First-principles data

According to SCAN, a thin film exposing the (001) face of TiAl4 (thickness ≈ 10 Å, indexed as {310} in the underlying cubic cell, Pt substituted for the outermost Al) has a work function of 4.89 eV.